At the r2SCAN meta-GGA level, ZnGa2AlAs4 (I-42m) shows an interband ε2 (3 eV) of 5.3 and an interband ε2 (5 eV) of 15.

At the HSE06 hybrid DFT level, YMo2SbO9 (C2/c) shows a theoretical least direct gap of 4.27 eV, a theoretical band gap with spin-orbit coupling of 4.22 eV and a theoretical least direct gap with spin-orbit coupling of 4.27 eV.

According to r2SCAN shifted to the HSE06 gap, CuSbS2 (Cc) has a refractive index at 589 nm (along b) of 3.58, a refractive index at 589 nm (at 31° from a) of 3.69 and a refractive index at 589 nm (at 43° from c) of 4.03.

At the r2SCAN meta-GGA level, BaIn3Al (I4mm) shows an absorption of a small sphere in water (400 to 700 nm) of 11 μm²/μm³ and an absorption of a small sphere in water (700 to 1350 nm) of 4.8 μm²/μm³.

According to r2SCAN meta-GGA, CuAu6Al (I4/mmm) has a shear modulus of 27.7 GPa, a Young's modulus of 78.4 GPa, a Poisson ratio of 0.41, a density of 16.2 g/cm³, a hydrostatic bulk modulus of 151 GPa and a universal anisotropy index of 0.76.

At the r2SCAN meta-GGA level, ScZn5 (P6/mmm) shows a plasma frequency of 5.21 eV, a rms Fermi velocity of 7.09 ×10⁵ m/s, a resistivity times mean free path of 13.3 ×10⁻¹⁶ Ω m², a lowest plasma frequency of 4.96 eV, a highest plasma frequency of 5.67 eV and a resistivity times mean free path along best axis of 12.0 ×10⁻¹⁶ Ω m².

According to r2SCAN meta-GGA, WNiP2 (P6_3/mmc) has a states at the Fermi level per eV per atom of its element (W 5d) of 0.30, a states at the Fermi level per eV per atom of its element (Ni 3d) of 0.30 and a states at the Fermi level per eV per atom of its element (P 3p) of 0.12.

At the r2SCAN meta-GGA level, CeOs2B2 (Fddd) shows an interband ε2 (0.5 eV) of 24, an interband ε2 (0.75 eV) of 26, an interband ε2 (1 eV) of 27, an interband ε2 (1.25 eV) of 26, an interband ε2 (1.5 eV) of 26 and an interband ε2 (2 eV) of 21.

At the r2SCAN meta-GGA level, AgZn3Ga4 (C2/m) shows a permittivity at 633 nm (ε1) of -37 and a permittivity at 633 nm (ε2) of 33.

At the r2SCAN+U level, ZnCo(HPO3)2·5H2O (P-1) shows a magnetisation of 0.13 T.

According to HSE06 hybrid DFT, TlWBr3Cl3 (Cm) has a theoretical least direct gap of 1.20 eV.

According to r2SCAN meta-GGA, PbRhIO6 (P312) has a mean Bader basin volume (Pb) of 21.9 Å³, a mean Bader basin volume (Rh) of 12.0 Å³, a mean Bader basin volume (I) of 9.2 Å³ and a mean Bader basin volume (O) of 14.1 Å³.

At the r2SCAN meta-GGA level, HfPTe (Immm) shows a states at the Fermi level per eV per atom of its element (Hf 5d) of 0.076, a states at the Fermi level per eV per atom of its element (P 3p) of 0.045, a states at the Fermi level per eV per atom of its element (Te 5s) of 0.001 and a states at the Fermi level per eV per atom of its element (Te 5p) of 0.090.

According to r2SCAN meta-GGA, CeNiZn (P-62m) has a states at the Fermi level of 1.06 per eV per atom.

According to r2SCAN meta-GGA, Sm2ZrS5 (Pnma) has a bulk over shear modulus of 1.88, a longitudinal sound speed of 5.26 km/s, a transverse sound speed of 2.93 km/s, a mean sound speed of 3.26 km/s, a Debye temperature of 352 K and a minimum lattice thermal conductivity of 0.81 W/(m K).

At the r2SCAN+U level, YMnO4 (I4_1/amd) shows a mean spins with what they induce (Mn) of 2 μB.

According to r2SCAN meta-GGA, La2Pd6B (R-3m) has a field gradient Vzz (La) of -4.02 ×10²¹ V/m², a field gradient's asymmetry (La) of 0.00, a quadrupole coupling size (La) of 20.0 MHz, a highest NQR line (La) of 4.29 MHz, a field gradient Vzz (Pd) of -10.8 ×10²¹ V/m² and a field gradient's asymmetry (Pd) of 0.63.

At the r2SCAN meta-GGA level, ScTaRuIr (F-43m) shows a plasma frequency of 4.86 eV, a rms Fermi velocity of 4.81 ×10⁵ m/s, a resistivity times mean free path of 10.8 ×10⁻¹⁶ Ω m² and a spin polarisation of current of 40 %.

At the r2SCAN meta-GGA level, Ta5Pd2 (I4/mmm) shows a mean Bader basin volume (Ta) of 16.9 Å³ and a mean Bader basin volume (Pd) of 17.6 Å³.

At the HSE06 hybrid DFT level, RbMnAtO6 (P312) shows a theoretical band gap of 2.58 eV.

At the r2SCAN+U level, CuZnFe4O8 (R3m) shows a magnetic moment of 0.79 μB/atom. As measured, Cu0.5Zn0.5Fe2O4 (alloy, Fd-3m) has a saturation moment per atom of 0.671 μB.

At the r2SCAN meta-GGA level, Co3Ni2Ir2 (C2/m) shows a resistivity times mean free path along worst axis of 12.0 ×10⁻¹⁶ Ω m² and a spin polarisation of current of 21 %.

At the r2SCAN+rVV10 level, La4SnBi2Te (I-4m2) shows a colour CIELAB (L*) of 67, a colour CIELAB (a*) of 1, a colour CIELAB (b*) of -1 and a colour CIELAB (C*) of 2.

According to r2SCAN+U, AcGeMoO6 (P312) has an electrons per atom (filled shells, Ac 6d) of 0.9, a band centre from the valence band top (filled shells, Ac 6d) of -4.12 eV, an electrons per atom (filled shells, Ac 5f) of 0.4, a band centre from the valence band top (filled shells, Ac 5f) of -3.48 eV, an electrons per atom (filled shells, Ge 4s) of 0.6 and a band centre from the valence band top (filled shells, Ge 4s) of -8.25 eV.

At the r2SCAN+rVV10 level, K2AgAlAs2 (Ibam) shows a field gradient Vzz (Al) of 0.62 ×10²¹ V/m², a field gradient's asymmetry (Al) of 0.97, a quadrupole coupling size (Al) of 2.19 MHz, a highest NQR line (Al) of 0.583 MHz, a field gradient Vzz (As) of -1.50 ×10²¹ V/m² and a field gradient's asymmetry (As) of 0.09.

According to r2SCAN meta-GGA, Mg11Co2 (I-43m) has a field gradient Vzz (Co) of 3.70 ×10²¹ V/m², a field gradient's asymmetry (Co) of 0.77, a quadrupole coupling size (Co) of 37.6 MHz and a highest NQR line (Co) of 7.53 MHz.

According to r2SCAN+rVV10, C2H8NCl (P2_1/m) has an energy above hull of 51 meV/atom, a cohesive energy of 3.76 eV/atom and a density of 1.32 g/cm³.

At the r2SCAN+U shifted to the HSE06 gap level, CoBO3 (R-3c) shows a refractive index at 589 nm (across c) of 2.33 and a refractive index at 589 nm (along c) of 2.22.

At the HSE06 hybrid DFT level, CeTiAsO2 (Cmcm) shows a sizes of the largest moments within atomic spheres (Ce) of 0.94 μB.

According to r2SCAN+rVV10, Mn2PaSe6 (C2/m) has a nearest neighbours (Mn–Se) of 2.47 Å and a nearest neighbours (Pa–Se) of 2.74 Å.

At the r2SCAN+rVV10 level, Ba4RhCu2Zn (P-6m2) shows an absorption of a small sphere in water (400 to 700 nm) of 32 μm²/μm³ and an absorption of a small sphere in water (700 to 1350 nm) of 7.9 μm²/μm³.

At the r2SCAN meta-GGA level, BaSrCu2S2F2 (P4mm) shows a bulk over shear modulus of 2.10, a longitudinal sound speed of 4.66 km/s, a transverse sound speed of 2.51 km/s, a mean sound speed of 2.80 km/s, a Debye temperature of 319 K and a minimum lattice thermal conductivity of 0.79 W/(m K).